formula; space group; functional; remark; mixing energy relative to CoSi2 and RhSi2 in the Fm-3m structure [meV per atom]
CoRh3Si8; No. 221; r2SCAN+rVV10; doubtful: it includes the strain energy of another functional's geometry; -4.207